Calculated properties

a-InGaZnO (In:Ga:Zn = 3:1:2), O atom (bonded to 2 In and 1 Zn; to 2 In and 2 Zn without the defect; 3.07 Å from the defect) at an O vacancy holding one H (charge +1; as H on metal; the missing O was bonded to 3 In and 1 Zn; nearest metals Zn at 1.7 Å, In at 2.2 Å, In at 2.5 Å, In at 2.6 Å and In at 3.4 Å)
functional: LAK on r2SCAN geometries
remark: such values missed their lab check; a learned potential made the glass; includes a lasting rearrangement of the glass
NQCC C_Q for ¹⁷O: 4.54 MHz

underdense amorphous InGaZnO4 of density 4.75 g/cm³, O atom (bonded to 1 Ga and 2 Zn at 1.86 to 1.94 Å), undefected host, quenched structure no. 5
functional: r2SCAN with semicore states
remark: such values missed their lab check; a learned potential made the glass
NQCC C_Q for ¹⁷O: 3.34 MHz

amorphous indium zinc oxide with an atomic In:Zn ratio of 1:5, O atom (bonded to 4 Zn; 2.93 Å from the defect) at an O vacancy (charge 0; the missing O was bonded to 3 In and 2 Zn; nearest metals In at 1.5 Å, Zn at 2.2 Å, Zn at 2.3 Å, In at 2.6 Å and In at 2.6 Å)
functional: LAK on r2SCAN geometries
remark: such values missed their lab check; a learned potential made the glass
NQCC C_Q for ¹⁷O: 3.27 MHz

a-InGaZnO (In:Ga:Zn = 5:1:3), O atom (bonded to 2 In and 2 Zn at 1.95 to 2.17 Å), undefected host, quenched structure no. 2
functional: r2SCAN with semicore states
remark: such values missed their lab check; a learned potential made the glass
NQCC C_Q for ¹⁷O: -1.79 MHz